First-principles data

ordered Hf0.5Zr0.5Au2CuZn2 in C2/m was studied in SevenNet-l3i5 (machine-learned potential) (remark: doubtful: it relaxed to a cell whose proportions differ from the given one's by over 8%), where its G_VRH equals 13.95 GPa, its polycrystalline Young's modulus (Hill) equals 40.14 GPa, its highest zone-center phonon frequency of the computed cell equals 192.9 1/cm, its excess enthalpy over a mechanical mixture of P-3m1 ZrAu2CuZn2 and P-3m1 HfAu2CuZn2 equals -0.774 meV atom⁻¹, its Hill-averaged Poisson ratio equals 0.439 and its speed of sound (longitudinal, polycrystalline) equals 3.277 km s⁻¹.
MgHfPt2 in Fm-3m was studied in r²SCAN, where its elastic tensor component C44 equals 71.54 GPa, its Hill-averaged Poisson ratio equals 0.382, its speed of sound (longitudinal, polycrystalline) equals 3.991 km s⁻¹, its polycrystalline transverse sound velocity equals 1.744 km s⁻¹ and its Debye temperature Θ_D from the average sound velocity equals 228.4 K.
Within HSE06+D3(BJ), BiInSb2Se6 in R3m is found to have a calculated band gap E_g of 0.67 eV.
Within N12, PbCdBr2I2 in C2/m (sheared by +3.38% between the [010] and [001] axes) is found to have a calculated band gap E_g of 2.41 eV.
Within HSE06+D3(BJ), Ge4SF6 in R3 is found to have a calculated band gap E_g of 4.16 eV.
ScPt2In in Fm-3m was studied in mBEEF, where its electronic DOS in a window of about ±0.2 eV centered on the Fermi energy equals 0.420 states/eV per atom and its avg. Fermi velocity v_F equals 7.958 10⁵ m/s.
Ag2ScF5 in Immm (3 GPa) was studied in HSE, where its calculated minimum direct band gap equals 3.535 eV.
Within HSE, NaLaTe2 in R-3m is found to have a heat of formation of -1.62 eV atom⁻¹.
ZnHg5Se2Te4 in Cm (2 GPa) was studied in Stillinger-Weber (force field), where its frequency of the lowest Γ-point optical mode (negative values denote imaginary frequencies) equals 34.11 1/cm.
ordered In0.75Ga0.25Se0.75S0.25 in R3m (1 GPa) was studied in PET-OMat-S+D3(BJ) (machine-learned potential), where its mean atomic volume equals 26.5 Å^3/atom.
EuB2 in I4/mmm (on the lattice of EuC2) was studied in r²SCAN, where its magnetic moment per atom equals 2.25 μB/atom.
Within PBEsol+D3(BJ), Al3GaSb2Bi2 in Fmm2 (-2% uniaxial strain along [010]) is found to have a mean atomic volume of 29.1 Å^3/atom.
Within GGA-PBEsol, Cs6AgAuO2 in P-6m2 (remark: doubtful) is found to have a hole eff. mass (directional harmonic avg.) of 1.374 m_e.
Within r2SCAN+D3(BJ)-ATM, Ca2ThS4 in Cmmm (-3% uniaxial strain parallel to [001]) is found to have a frequency of the lowest Γ-point optical mode (negative values denote imaginary frequencies) of 63.08 1/cm, an average ε_∞ of 4.595 and a static refractive index n(0) averaged over directions of 2.144.
InGaAlP3 in C222_1 was studied in mTASK, where its calculated minimum direct band gap equals 2.850 eV.
Within optB88-vdW, B2PSb in R3m (under uniaxial strain of +2% in the [11-20] direction, other dimensions fixed) is found to have a strain energy of 4.640 meV atom⁻¹ and an applied uniaxial stress (σ > 0 for tension) of 4.870 GPa.
ordered NaIn0.5Al0.5Se1.5S0.5 in P1 was studied in GGA-PBEsol, where its heat of formation equals -0.93 eV atom⁻¹.
Within GGA-PBEsol, BaSrCdBr6 in Imm2 (remark: without LO-TO splitting) is found to have a highest Γ-point phonon frequency of 147 1/cm.
Within PET-OMat-S (machine-learned potential), Cu4Zn2SiGeSe5S3 in P1 is found to have a bulk elastic modulus of 65 GPa.
Within GGA-PBEsol, Rb4HCl3 in Cmmm (at 4 GPa) is found to have a mean atomic volume of 28.0 Å^3/atom.
Within GGA-PBEsol, delta′-Ti2N (biaxially strained by -1% in the (001) plane) is found to have a frequency of the lowest Γ-point optical mode (negative values denote imaginary frequencies) of 221.3 1/cm.
Within r²SCAN, ordered Mg0.8Zn0.2O in Immm (8 GPa) is found to have a d_max from Mg to its first coordination shell of 2.078 Å and a relative volume change of -4.109 %.
ordered Ga0.5Al0.5N in R-3m (sheared by +1.5% between the [0001] and [1-100] axes) was studied in r²SCAN, where its strain energy equals 0.983 meV atom⁻¹ and its shear stress equals 2.351 GPa.
ordered MgS0.8Te0.2 in I-4m2 was studied in DFT-LDA, where its heat of formation equals -1.35 eV atom⁻¹.